We ran GGA-PBEsol on V2W2Mo3 in C2/m, #12 (-0.75% biaxial strain in the (001) plane) and found that its density of states N(E) averaged over approximately EF ± 0.2 eV is 0.502 states/eV per atom, its strain energy Es is 2.577 meV per atom and its ⟨σ∥⟩ (tension positive) is -3.662 GPa.

We ran vdW-DF-cx on GeBiS in C2/m, #12 and found that its density of states N(E) averaged over approximately EF ± 0.2 eV is 0.176 states/eV per atom.

We ran GW (G0W0 from PBEsol) on TiCo in Pm-3m, #221 (-2.4% uniaxial strain along [111]) and found that its density of states N(E) averaged over approximately EF ± 0.2 eV is 0.697 states/eV per atom and its spin polarization near EF is 60.78 %.

When Pd2CoNi4 in Imm2, #44 is calculated with HSE12s, the density of states N(E) averaged over approximately EF ± 0.2 eV is 0.265 states/eV per atom, the spin polarization near EF is -22.68 % and the largest on-site spin moment is 2.504 Bohr magnetons.

We ran LDA on CoNiP in P4/nmm, #129 (remark: doubtful: the average over energy may be far from the value at the Fermi level itself, and can even change the other way) and found that its density of states N(E) averaged over approximately EF ± 0.2 eV is 0.214 states/eV per atom.

When CoV in Pm-3m, #221 (+1% uniaxial strain along [110]) is calculated with PBEsol+SOC, the density of states N(E) averaged over approximately EF ± 0.2 eV is 1.088 states/eV per atom, the largest on-site spin moment is 1.175 Bohr magnetons and the maximum absolute site-resolved orbital moment m_orb is 0.038 Bohr magnetons.

We ran r²SCAN on Ca2Au4AgSn3 in P-4m2, #115 (on the lattice of Sr2Au4AgSn3) and found that its density of states N(E) averaged over approximately EF ± 0.2 eV is 0.336 states/eV per atom.

When Zr4Ir2Co in R-3m, #166 (at 4 GPa) is calculated with GGA-PBEsol, the density of states N(E) averaged over approximately EF ± 0.2 eV is 0.742 states/eV per atom, the spin polarization near EF is 18.99 % and the largest on-site spin moment is 0.869 Bohr magnetons.

We ran PBEsol+SOC on Fe3Pd in P2/m, #10 and found that its density of states N(E) averaged over approximately EF ± 0.2 eV is 0.773 states/eV per atom, its largest on-site spin moment is 2.687 Bohr magnetons and its maximum absolute site-resolved orbital moment m_orb is 0.058 Bohr magnetons.

When Ti6PdSe2 in P-62m (on the lattice of Zr6PdSe2) is calculated with GGA-PBEsol, the density of states N(E) averaged over approximately EF ± 0.2 eV is 0.889 states/eV per atom, the Hill-averaged shear modulus GH is 31.44 GPa, the E_Hill is 76.95 GPa, the single-crystal elastic constant C11 is 89.79 GPa, the single-crystal elastic constant C12 is 27.93 GPa and the single-crystal elastic constant C13 is 22.91 GPa.

We ran SCAN on Ni4AuIn in C2/m, #12 (at 5 GPa) and found that its density of states N(E) averaged over approximately EF ± 0.2 eV is 1.162 states/eV per atom.

We ran HSE06 on Pt2AgAuGa4 in Pm, #6 (-1% biaxial strain in the (010) plane) and found that its density of states N(E) averaged over approximately EF ± 0.2 eV is 0.218 states/eV per atom, its strain energy Es is 0.939 meV per atom and its ⟨σ∥⟩ (tension positive) is -0.987 GPa.

We ran GGA-PBEsol on OsRuRh8 in P2/m (-3% biaxial strain in the (100) plane, other dimensions held) (remark: doubtful: the average over energy may be far from the value at the Fermi level itself, and can even change the other way) and found that its density of states N(E) averaged over approximately EF ± 0.2 eV is 1.043 states/eV per atom.

When Ag5PdAl in P1, #1 is calculated with GGA-PBEsol, the density of states N(E) averaged over approximately EF ± 0.2 eV is 0.307 states/eV per atom.

When MgIn2 in I4/mmm, #139 is calculated with HSE06, the density of states N(E) averaged over approximately EF ± 0.2 eV is 0.409 states/eV per atom, the average Fermi velocity is 11.51 10⁵ m/s, the Voigt-Reuss-Hill Poisson ratio ν_VRH is 0.404, the polycrystalline longitudinal sound velocity is 2.988 km/s, the polycrystalline transverse sound velocity is 1.198 km/s and the Debye temperature (elastic) is 139.3 K.

When SrTlB2O6 in R-3 is calculated with r2SCAN-L, the density of states N(E) averaged over approximately EF ± 0.2 eV is 0.510 states/eV per atom.

We ran SCAN on gallium bismuthide in Pm-3m, #221 and found that its density of states N(E) averaged over approximately EF ± 0.2 eV is 0.515 states/eV per atom and its average Fermi velocity is 12.64 10⁵ m/s.

We ran r2SCAN+D3(BJ) on ZrNiAs in Cmcm, #63 (-0.8% biaxial strain in the (001) plane) and found that its density of states N(E) averaged over approximately EF ± 0.2 eV is 0.675 states/eV per atom, its strain energy Es is 1.389 meV per atom and its ⟨σ∥⟩ (tension positive) is -1.550 GPa.

When Co2MnGa (L21, Fm-3m) is measured, the ordered moment is 3 μB (for Mn). We ran r2SCAN+SOC on Co2MnGa in P4/mmm, #123 (started as P4/mmm (form 1)) and found that its density of states N(E) averaged over approximately EF ± 0.2 eV is 0.797 states/eV per atom, its largest on-site spin moment is 3.298 Bohr magnetons and its maximum absolute site-resolved orbital moment m_orb is 0.029 Bohr magnetons.

When BaCu3O4 in Cmmm, #65 is calculated with EV93, the density of states N(E) averaged over approximately EF ± 0.2 eV is 0.188 states/eV per atom, the spin polarization near EF is 31.62 % and the largest on-site spin moment is 0.413 Bohr magnetons.

We ran mBEEF on ordered Ge0.5Si3.5C in Imm2, #44 (at 3 GPa) and found that its density of states N(E) averaged over approximately EF ± 0.2 eV is 0.214 states/eV per atom.

When RuGe2 in P4/mmm, #123 is calculated with WC, the density of states N(E) averaged over approximately EF ± 0.2 eV is 0.249 states/eV per atom and the average Fermi velocity is 3.203 10⁵ m/s.

When Ti2VS2Se4 in P3m1, #156 is calculated with r2SCAN+D3(BJ), the density of states N(E) averaged over approximately EF ± 0.2 eV is 0.129 states/eV per atom, the spin polarization near EF is 49.30 % and the largest on-site spin moment is 1.197 Bohr magnetons.

When Zn2InSb2 in I4/mmm, #139 is calculated with vdW-DF-cx, the density of states N(E) averaged over approximately EF ± 0.2 eV is 0.348 states/eV per atom.